Calculated properties

Compound & System & Functional & Remark & Result \\
\hline
α-cristobalite SiO2(101) with 4.9 single silanols per nm² & reaction O-WCl4* + SiH4 → O-WHCl3* + SiH3Cl (ligand swap with a co-reactant; following O-H* + WCl5 → O-WCl4* + HCl; the grafted W is bonded to one O and one OH of the surface), 1.63 nm² cell & transition-state theory on rev-vdW-DF2//r2SCAN+rVV10 & not checked against measurements & log10(k/s⁻¹) from the adsorbed state at 300 °C 4.8; log10(k/s⁻¹) from the adsorbed state at 400 °C 5.9 \\
otherwise H-covered Si(001)-2×1 & reaction SiH2Cl2(g) → SiHCl2* + H* (dissociative adsorption) at neighbouring atoms of two dimers in one row (bare Si and bare Si), 2.36 nm² cell & transition-state theory on r2SCAN+rVV10 & this method missed its lab check on barriers; a barrierless path may exist & log10(k/s⁻¹) from the adsorbed state at 800 °C 12.1; log10(k/s⁻¹) from the adsorbed state at 1000 °C 12.2 \\